{"compound": "N replacing O, plus added H, near the interface of an amorphous Al2O3 layer on amorphous In3GaZn2O8", "system": "0.1 Å into the a-In3GaZn2O8 from interface 1", "method": "r2SCAN meta-GGA", "remark": "one site in one model; includes a wider rearrangement of the stack; its depth differs with its charge; the passivant doesn't stay bonded at the defect; not checked against measurements", "hydrogen binding energy with respect to interstitial H 5.3 Å into amorphous In3GaZn2O8 (positive = bound), Fermi level at the valence-band maximum of amorphous In3GaZn2O8 [eV]": -1.02}